Simulation summary

Task: estimate the r2SCAN result for an added Mo atom in a-Y<sub>2</sub>O<sub>3</sub> (charge state q = +5, electron chemical potential at midgap, average over the cells' most stable sites) (remark: not checked against measurements; a learned potential made the glass; the glass settled further in some cells).
Answer: solution energy (against bulk Mo) 1.63 eV and solution energy (against a free Mo atom) -3.99 eV

Q: What does DD-RSH-CAM give for a B<sub>i</sub> center in β-silicon nitride (remark: a lower state may be missing; the carriers may be the host's own; a charge may not be stable; this method missed its lab check)?
A: The lowest stable charge is -5 e.

Q: What does LAK on r2SCAN geometries give for an O atom (bonded to 2 Ga and 2 Zn; 2.49 Å from the defect) at an O vacancy (charge 0; the missing O was bonded to 2 Ga and 1 Zn; nearest metals Ga at 1.3 Å, Ga at 1.5 Å, Zn at 3.1 Å, Ga at 3.9 Å and In at 3.9 Å) in a-InGaZnO<sub>4</sub> (low density, 5.24 g/cc) (remark: such values missed their lab check; a learned potential made the glass)?
A: The quadrupole coupling C_Q of ¹⁷O is -2.72 MHz.

Task: estimate the r2SCAN+rVV10 result for the reaction O-Cu(dmap)* + HCOOH → O-Cu(O2CH)* + Hdmap (co-reactant's ligand exchange; following O-H* + Cu(dmap)2 → O-Cu(dmap)* + Hdmap; the grafted Cu is bonded to one O and one OH of the surface; dmap = 1-dimethylamino-2-propoxo) on silanol-terminated SiO<sub>2</sub>(101) in the α-cristobalite structure, α<sub>OH</sub> = 4.9 OH/nm² (single silanols only) (lateral cell area of 1.63 nm²) (remark: not checked against measurements; the reference surface relaxed to a lower form).
Answer: adsorption energy before reaction (negative if bound) -0.91 eV and reaction energy (from the separated reactants to the separated products, at the best site found) 0.86 eV

Task: estimate the r2SCAN result for CdSe (space group P63mc) (wurtzite structure, in tension along [2-1-10], other stresses relaxed).
Answer: distance between the Cd-Se neighbours that the load stretches most (at 22.5% tensile strain) 2.820 Å and distance between the Cd-Se neighbours that the load stretches most (at 23.1% tensile strain) 2.822 Å

Task: estimate the PBEsol result for P42/nmc tetragonal HfO<sub>2</sub> containing 9.38% yttrium and 9.38% vanadium on the metal sites (fully relaxed, single Hf<sub>26</sub>Y<sub>3</sub>V<sub>3</sub>O<sub>64</sub> SQS) (remark: not checked against measurements).
Answer: shortest edge of the pseudocubic cell 5.062 Å, middle edge of the pseudocubic cell 5.092 Å and longest edge of the pseudocubic cell 5.172 Å

Q: What does DD-r2SCAN give for a V<sub>As</sub>-Sn<sub>Ga</sub> pair in zinc-blende gallium arsenide (energetically preferred configuration in each charge state)?
A: The lowest principal value of the elastic dipole (positive if it expands the crystal) (charge 0) is -11.6 eV, the middle principal value of the elastic dipole (positive if it expands the crystal) (charge 0) is -2.7 eV and the highest principal value of the elastic dipole (positive if it expands the crystal) (charge 0) is 3.8 eV.

Task: estimate the r2SCAN result for Re on Al's site in rhombohedral LaAlO3 (space group R-3c).
Answer: distance from the Re atom to its nearest neighbour, O (charge -2) 2.10 Å and displacement of the Re atom from the lattice site (charge -2) 0.01 Å

Q: What does TASK give for V_O–N complex near the a-HfO<sub>2</sub>/a-SiO<sub>2</sub> interface (1.2 Å into the a-HfO<sub>2</sub> from interface 1) (remark: one site in one model; a metastable level in HSE06; the passivant doesn't stay bonded at the defect; a nearby site is lower; a lower state of another sort isn't counted; includes a wider rearrangement of the stack; an unsure charge correction; the same calculation in HSE06 missed its lab check)?
A: The transition level above valence band of amorphous HfO2 (+5/+4) is 1.51 eV.

Q: What does PBEsol give for the Ni_6 cluster supported on bare rutile TiO<sub>2</sub>(110) (lowest-energy structure found, unreacted with the surface) (remark: the same calculation in r2SCAN+rVV10 missed its lab check; depends on the slab's thickness)?
A: The binding energy per atom against isolated adatoms (positive if bound) is 0.75 eV, the energy per atom relative to the bulk metal is 1.53 eV, the binding energy per atom against free atoms (positive if bound) is 3.93 eV, the energy to split into adsorbed clusters of 4 and 2 atoms is 2.12 eV and the energy to split into adsorbed clusters of 3 and 3 atoms is 2.49 eV.

Q: What does PBEsol give for perovskite-phase SrHfO<sub>3</sub> with Ge occupying 1 of the Hf sites in 8 formula units (SG P-1, σ<sub>ij</sub> = 0, pseudocubic a ≤ b ≤ c) (remark: the same calculation in r2SCAN+rVV10 missed its lab check; functionals give different space groups)?
A: The soft-mode frequency along a is 203 cm-1, the soft-mode frequency along b is 194 cm-1, the soft-mode frequency along c is 201 cm-1, the soft-mode share of the ionic permittivity along a is 0.13, the soft-mode share of the ionic permittivity along b is 0.13 and the soft-mode share of the ionic permittivity along c is 0.12.

Q: What does r2SCAN give for a Rh<sub>B</sub> center in c-boron phosphide?
A: The Bader charge of the Rh atom (defect charge +2) is -0.20 e, the Bader charge of the Rh atom (defect charge +1) is -0.26 e, the Bader charge of the Rh atom (defect charge 0) is -0.28 e and the Bader charge of the Rh atom (defect charge -1) is -0.36 e.

Task: estimate the r2SCAN result for a V<sub>C</sub>-F<sub>C</sub> pair in 4H-silicon carbide (C h site and C k site, spin polarization 1 μB at q=+2, 0 μB at q=+1, metastable atomic arrangement at q=+2) (remark: it has rearranged away from the named sites; such barriers missed their lab check, and real ones can be far lower).
Answer: Marcus capture barrier (electron capture at charge +2) 1.28 eV, classical capture barrier from the configuration-coordinate curves (hole capture at charge +1) 0.01 eV and Marcus capture barrier (hole capture at charge +1) 0.01 eV

Task: estimate the r2SCAN result for a free-standing [100] NW (diameter 0.44 nm) of HfN (hafnium nitride) (space group Fm-3m) (Hf<sub>3</sub>N<sub>3</sub> per period, 6 atoms in total).
Answer: share of the bulk's bonds lost in the ideal cut (bonds of up to 2.7 Å) 44 % and share of undercoordinated atoms in the ideal cut 100 %

Task: estimate the r2SCAN result for an O atom (bonded to 2 In and 1 Ga; 2.56 Å from the defect) at an O vacancy (charge +2; the missing O was bonded to 1 In, 2 Ga and 1 Zn; nearest metals Zn at 2.4 Å, Ga at 2.5 Å, In at 2.8 Å, Ga at 2.9 Å and Ga at 3.5 Å) in amorphous phase of In-Ga-Zn-O with 3:2:1 cation stoichiometry (remark: such values missed their lab check; a learned potential made the glass).
Answer: quadrupole coupling C_Q of ¹⁷O 5.59 MHz and field-gradient asymmetry η 0.81

Q: What does optB86b-vdW on r2SCAN geometries give for a Sb<sub>Pd</sub> center in Pd<sub>2</sub>Si (palladium silicide) (space group P-62m) (lowest-energy inequivalent site, rich limits bounded by the elemental phases or spontaneous vacancy formation, competing compounds not considered) (remark: not checked against measurements)?
A: The solution energy (Pd-rich, Sb from bulk Sb) is 1.97 eV and the solution energy (Si-rich, Sb from bulk Sb) is 0.96 eV.